Simulation summary

KCaAs (space group P4/nmm)
functional: r²SCAN+rVV10
energy above the convex hull: 0.0 meV per atom
E_coh: 3.10 eV/atom
mass density: 2.60 g/cm³

Li2Ti6O13 (space group C2/m)
functional: DFT (r2SCAN)
principal component of the electric field gradient at the lithium site: 0.34 ×10²¹ V/m²
quadrupole asymmetry parameter for lithium: 0.65
Li quadrupolar coupling constant CQ (absolute value): 0.325 MHz
maximum lithium nuclear quadrupole resonance (NQR) frequency: 0.174 MHz

TlCoCl₄ (space group P1̄)
functional: r²SCAN+U+rVV10
effective electron mass m*e (∥ [111̄]): 4.8 m_e

Tl2PuGeSe4 (space group P2/m)
functional: r²SCAN+rVV10
absolute local spin moment on Pu including SOC: 4.09 μ_B

Ta₄NbW₄ (space group I4/mmm)
functional: DFT (r2SCAN)
minimum W–W interatomic distance: 2.74 Å
distance between the nearest tantalum and niobium atoms: 2.80 Å

Mg₃CoCl₈ (space group R3̄m)
functional: r²SCAN+U+rVV10
Weiss temperature: -9.6 K

Nd(SO₄)(OH) (space group P2₁/c)
functional: hybrid DFT (HSE06)
remark: 4f levels left out
calculated energy band gap: 7.4 eV

La₆RuSb₂ (space group P6̄2m)
functional: r²SCAN+rVV10
magnetization M: 0.3 Bohr magnetons per atom

ScCd₂Sn (space group P4/mmm)
functional: DFT (r2SCAN)
optical absorption per unit volume of a small spherical particle in water between 400 and 700 nm: 16 μm²/μm³
optical absorption per unit volume of a small spherical particle in water between 700 and 1350 nm: 3.6 μm²/μm³

UIrSi₃ (space group I4mm)
functional: DFT (r2SCAN)
average QTAIM atomic volume of U: 20.2 Å3
average QTAIM atomic volume of Ir: 24.4 Å3
average QTAIM atomic volume of Si: 13.7 Å3

BaTiGe₃O₉ (space group P6̄c2)
functional: DFT (r2SCAN)
average QTAIM atomic volume of Ba: 27.0 Å3
average QTAIM atomic volume of Ti: 6.8 Å3
average QTAIM atomic volume of Ge: 7.9 Å3
average QTAIM atomic volume of O: 15.9 Å3

Ba4PtRe2O12 (space group C2/m)
functional: DFT (r2SCAN)
E(VB) − E(VB−1): 0.23 eV